First-principles data

HSE06 gives a (10$\bar{1}$0)-oriented In1 N1 surface (9.1 Å thin film) an electron affinity of 4.53 eV. In the lab, In1 N1 (P63mc) shows an electron affinity of 5.8 eV.
WC gives a (0001) film of Rb3Bi (about 12 Å thick, with K for the outermost Rb) an electron affinity of 2.23 eV.
revPBE predicts that a (001)-oriented Ge1 N2 O1 Si1 surface in P2$_{1}$, monoclinic (4.8 Å thin film) has an electron affinity of 3.58 eV.
r2SCAN predicts that a (11$\bar{2}$0)-oriented ordered CdSe$_{0.5}$Te$_{0.5}$ surface in P3m1, trigonal (9.1 Å thin film) has an electron affinity of 4.02 eV.
PBE+D4 predicts that the (100) surface of NaCuSe in P4/nmm (10.1 Å film) has an electron affinity of 3.48 eV.
HSE06 gives a sheet of SiP an electron affinity of 3.63 eV.
PBEsol gives the (11-20) surface of B2NP in P3m1 (7.2 Å film) an electron affinity of 3.98 eV.
PBE+D3(BJ) predicts that a freestanding sheet of Mo1 O10 Si1 V2 in P$\bar{4}$, tetragonal (layer count 1) has an electron affinity of 6.36 eV.
PBEsol+D3(BJ) gives a freestanding sheet of t-BaSnF₄ (2L) an electron affinity of 2.24 eV.
r²SCAN+D3(BJ) gives a freestanding sheet of ordered GaTe$_{0.25}$Se$_{0.75}$ in Cm, monoclinic (2L) an electron affinity of 3.70 eV.
r2SCAN gives a (0001)-oriented O2 Sn1 surface in P3$_{1}$21, trigonal (8.5 Å thin film) an electron affinity of 5.34 eV. Measurements on O2 Sn1 (P42/mnm) find an electron affinity of 4.8 eV.
optB88-vdW predicts that a (001)-oriented orthorhombic Ta$_{3}$N$_{5}$ surface (15.4 Å thin film) has an electron affinity of 3.67 eV.
HSE06+D3(BJ) predicts that the (11-20) surface of Al2NP in R3m (10.3 Å film) has an electron affinity of 3.75 eV.
PBE+D3(BJ) predicts that a (10$\bar{1}$0)-oriented wurtzite BP surface in P6$_{3}$mc, hexagonal (11.0 Å thin film) has an electron affinity of 4.47 eV.
HSE06 gives the (001) surface of galena (PbS) in Fm-3m (8.9 Å film) an electron affinity of 3.26 eV. Experimentally, PbS (Fm-3m) has an electron affinity of 4.6 eV (300 K).
r²SCAN+D3(BJ) predicts that a freestanding sheet of Hf1 S8 Sn3 in P$\bar{3}$m1, trigonal (2L) has an electron affinity of 5.81 eV.